First-principles data

We ran DFT (r2SCAN) on Ca3NiCu in No. 11 and found that its average distance between Ni and its 9 nearest neighbours is 3.163 Å.

When La4PtNi2Pd in No. 25 is calculated with DFT (r2SCAN), the average distance between Ni and its 9 nearest neighbours is 3.021 Å.